cubic Ag (space group Fm-3m, cubic), isolated [100] nanowire with a diameter of 0.46 nm, made, 4 atoms per period by PBEsol on rescaled r²SCAN geometries (remark: this method missed its lab check on elements' work functions) => electron work function 4.37 eV
amorphous InGaZnO_x (In/Ga/Zn molar ratio 2/1/1), In atom (bonded to 5 O; to 6 O without the defect; 2.43 Å from the defect) at an O vacancy (charge +2; the missing O was bonded to 2 In, 1 Ga and 1 Zn; nearest metals Zn at 2.2 Å, Ga at 2.4 Å, In at 2.4 Å, In at 2.6 Å and Zn at 3.5 Å) by r2SCAN (remark: such values missed their lab check, which had only other elements; a learned potential made the glass) => ¹¹⁵In quadrupole coupling C_Q (eQV_zz/h) 156 MHz, η_Q 0.71
amorphous InGaZnO_x (In/Ga/Zn molar ratio 2/1/2), O atom (neighbours Ga at 1.82 Å (which has 4 O), Ga at 1.85 Å (5 O), Zn at 2.10 Å (5 O); 3.34 Å from the defect) at an O vacancy holding one H (charge +1; as H on metal; the missing O was bonded to 2 In and 2 Zn; nearest metals In at 2.1 Å, In at 2.3 Å, Zn at 2.5 Å, Zn at 3.1 Å and In at 3.7 Å) by r2SCAN (remark: such values missed their lab check; a learned potential made the glass) => ¹⁷O quadrupolar coupling constant C_Q 3.86 MHz, η_Q 0.29
reaction Si3H8* + Cl* → SiH3SiH2SiH2* + HCl* on Si-terminated C54-TiSi2(111) precovered with 10.3 Cl per nm², simulation cell of 1.36 nm² in the surface plane by rev-vdW-DF2 (remark: the layer has a lower arrangement that the search missed; the barrier may be too high, as the path starts above the reactants' lowest state; the surface itself rearranges; may include a further rebuilding of the surface) => Si–H distance in the transition state, breaking bond 1.84 angstrom, hydrogen-chlorine distance in the activated complex (bond being formed) 1.53 angstrom, abs(ν_imag) at the TS, rigid slab 629 cm-1, net adsorbate charge at the transition state from Bader analysis -0.26 e, ZPE correction to E_a,fwd -0.09 eV
gaseous GaBr3(SMe2), name: tribromo(dimethyl sulfide)gallium by ωB97M-V//ωB97X-D3(BJ) => Br 4p AO contribution to the excess-electron MO (fragmented anion) 40 %, Ga 4s AO contribution to the excess-electron MO (fragmented anion) 34 %, Ga 4p AO contribution to the excess-electron MO (fragmented anion) 19 %, proportion of the fragmented anion's extra-electron orbital not accounted for by shells occupied in the isolated atoms 7 %, root-mean-square radius of the orbital occupied by the excess electron in the dissociated anion 2.2 angstrom
Si(100)-(2×1), with one H on each dimer atom, etch step (*O)(*Si)(*SiH)SiF + HF(g) → (*O)(*Si)SiF2 + *SiH2 (HF breaking the Si-Si dimer bond; O inserted in one of its back bonds), 1.18 nm² cell by r²SCAN+rVV10 => silicon-fluorine distance in the transition-state geometry, for the bond that forms 1.98 angstrom, silicon-hydrogen distance in the transition-state geometry, for the bond that forms 1.96 angstrom, r(F-H) at the TS, bond broken 1.04 angstrom, Si···Si separation in the transition state, a bond that is broken 2.97 angstrom, lower bound on the imaginary frequency of the transition state 417 cm-1
Al3Zr (space group Pm-3m), interstitial Al by PBEsol + transition-state theory with r²SCAN vibrations (remark: the same calculation in r2SCAN missed its lab check on diffusion in compounds; the barrier is too low for transition-state theory) => lg D of the migrating defect, D in cm² s⁻¹, 300 °C -3.0
indium phosphide InP, Cl dopant on a P site (Cl(P)), charge +2, atom: In with 3 P at 2.51 Å and 1 Cl at 2.87 Å, 2.9 Å from the defect by r²SCAN ΔSCF (remark: such values missed their lab check, which had only other elements; one k-point can split like atoms by about 0.3 eV) => In 3d core-level binding energy shift from the defect-free crystal 1.03 eV, initial-state term of ΔE_B(In 3d) (defective minus perfect crystal) 0.97 eV, screening contribution to the In 3d binding-energy shift with respect to the pristine crystal 0.06 eV
bixbyite In2O3 (space group Ia-3), Ga on In's site next to a vacancy of In, charge 0, spin 1/2, on the In site with 6 O at a mean 2.19 Å and the In site with 6 O at a mean 2.19 Å, about C1 symmetry, nucleus: O with 4 In at 2.17 to 2.23 Å, 3.6 Å from the atom with the most spin by HSE06 => site-projected net spin of p character (PAW sphere) 0.015 electrons
Al self-diffusion along the Σ19 (331)[1-10] symmetric tilt grain boundary in fcc Al by PBEsol (remark: the same calculation in r2SCAN missed its lab check; may depend on the cell's width) => activation energy for diffusion along [11-6] (including any defect formation energy) 0.93 eV, activation energy difference relative to bulk diffusion, along the easiest direction -0.73 eV
reaction Ti(CH3)Cl3(g) + 4 Al(CH3)3(g) + 7/2 H2(g) → TiAl(s) + 3 Al(CH3)2Cl(g) + 7 CH4(g) by RPBE//rev-vdW-DF2 (remark: this method missed its lab check, putting depositions too far uphill) => reaction energy without zero-point or thermal corrections -5.65 eV, reaction free energy ΔG(T = 200 °C, p_i = 1 bar for each gas) -5.37 eV, reaction free energy ΔG(T = 300 °C, p_i = 1 bar for each gas) -5.44 eV, reaction free energy ΔG(T = 400 °C, p_i = 1 bar for each gas) -5.49 eV
gaseous RuHCl⁻, anion of: chlorohydridoruthenium by ωB97M-V//ωB97X-D3(BJ) => ground-state spin multiplicity (2S + 1) 4
single Ga-for-Ni substitution (site depth 0.7 Å) in Ni-terminated δ-Ni2Si(100), b < a < c setting, Ga relaxes off-site by BEEF-vdW on rescaled rev-vdW-DF2 geometries (remark: the same calculation in rev-vdW-DF2 missed its lab check on pure metals; the clean slab may be magnetic) => substitution energy ΔE_sub (Ga source: GaH3 gas minus 3/2 H2, Ni sink: bulk ferromagnetic Ni) -1.39 eV
beta-Si3N4, As dopant on a N site (As(N)), charge +2, on the N site with 3 Si at 1.73 Å, atom: As with 1 N at 2.05 Å and 3 Si at 2.24 Å, part of the defect by r2SCAN => ground-state Bader charge of As -0.86 e
gas-phase dissociative ionization e⁻ + BCl(NEtMe) → BCl⁺ + NEtMe + 2 e⁻ by B2GP-PLYP-D3(BJ)//ωB97X-D3(BJ) (remark: not checked against measurements) => thermochemical threshold at 0 K 13.49 eV
bare W(110), reaction Hf(NMe2)4 → C8H23HfN4* + H* (by C-H scission; Hf(NMe2)4 = tetrakis(dimethylamido)hafnium) at a full inhibitor layer of pyrrole (bound by pyrrole → C4H4N* + ½ H2; 4.7 per nm²), 1.48 nm² cell, gas at 10 Pa by transition-state theory on r²SCAN+rVV10 (remark: not checked against measurements; a product has no bond to the surface, and might desorb; an unconfirmed saddle; assumes that the H is carried off; with estimated vibrations) => log10 of the net turnover frequency in s⁻¹ at 150 °C, neglecting competing reactions -17.8, log10 of the net turnover frequency in s⁻¹ at 250 °C, neglecting competing reactions -15.7, log10 of the net turnover frequency in s⁻¹ at 350 °C, neglecting competing reactions -14.2
gas-phase ion-pair formation e⁻ + SiH3(iPr-amd) → SiH3⁻ + iPr-amd⁺ (rearranged) + e⁻, iPr-amd: N,N'-diisopropylacetamidinato by r²SCAN-D4//ωB97X-D3(BJ) (remark: not checked against measurements) => thermochemical threshold at 0 K 7.95 eV
a Ga vacancy near the interface of Al2O3 on GaN(0001), 1.6 Å into the GaN from interface 2, the N face, (000-1), of GaN against Al2O3, at a site bonded to 4 N by TASK (remark: one site in one model; a metastable level in HSE06; the same calculation in HSE06 missed its lab check) => 0/-1 trap level above the GaN valence band edge 0.84 eV
amorphous InGaZnO4 generated with a cooling rate of 270 K/ps, O atom (bonded to 2 In, 1 Ga and 1 Zn; 3.88 Å from the defect) at an O vacancy holding one H (charge +1; as H on metal; the missing O was bonded to 2 In and 1 Zn; nearest metals Zn at 1.9 Å, In at 2.1 Å, In at 2.3 Å, Ga at 3.2 Å and Ga at 3.3 Å) by r2SCAN (remark: not checked against measurements; a learned potential made the glass; without the cell's charged background, about 0.2 eV higher per unit of positive charge; with the core hole its sign may differ) => O 1s binding energy shift without final-state effects, relative to the O average in the defect-free film 0.27 eV, initial-state oxygen 1s core-electron binding energy minus that of the same atom without the defect 0.13 eV
clean Si(001)-(2×1), reaction SiH3CH3(g) → SiH2CH3* + H* (dissociative adsorption; SiH2CH3 goes to the As atom and H to the Si atom) at the two atoms of one dimer (bare Si and bare As), 2.36 nm² slab cell by r²SCAN+rVV10 (remark: this method missed its lab check on barriers) => ΔE‡ (from the adsorbed state) 0.66 eV, transition-state energy relative to the separated reactants 0.12 eV, reverse reaction barrier 1.51 eV
hexafluoroacetylacetone (enol) adsorbed on fluorinated β-Ga2O3(010), with 2.9 terminal F and 8.7 bridging F per nm², non-dissociative adsorption, θ = 0.73 nm⁻² by rev-vdW-DF2//r²SCAN+rVV10 (remark: not checked against measurements; the surface is metastable, as it has a lower form) => adsorption energy (negative if bound) -1.14 eV
an adlayer of atomic I on Pt(111), 1.29 nm² cell by rev-vdW-DF2 => work function at an adsorbate density of 3.1 nm⁻² 4.77 eV, Bader net charge per adsorbed species (mean) at 3.1/nm² 0.09 e, work function at an adsorbate density of 3.9 nm⁻² 4.70 eV, Bader net charge per adsorbed species (mean) at 3.9/nm² 0.07 e, work function at an adsorbate density of 4.7 nm⁻² 4.68 eV, Bader net charge per adsorbed species (mean) at 4.7/nm² 0.05 e
amorphous InGaZnO_x (In/Ga/Zn molar ratio 1/1/2), O atom (bonded to 1 In, 1 Ga and 1 Zn; 3.79 Å from the defect) at interstitial H (charge -1; as a hydroxyl; nearest metals Zn at 2.5 Å, In at 2.6 Å, Zn at 2.6 Å, Zn at 2.9 Å and Zn at 3.0 Å) by LAK on r²SCAN geometries (remark: such values missed their lab check; a learned potential made the glass; it may ionize in a larger cell; metals trap two of the electrons, and in HSE06 such forms are almost never as stable as charge +1; includes a lasting rearrangement of the glass; the sign means little, as η is near 1) => ¹⁷O quadrupolar coupling constant C_Q 2.53 MHz
fluorite-type NiSi2, Ge dopant on a Ni site (Ge(Ni)) by RPBE (remark: not checked against measurements) => diagonal component of the isotropic elastic dipole tensor, P_11 = P_22 = P_33 (positive for lattice expansion) 13.7 eV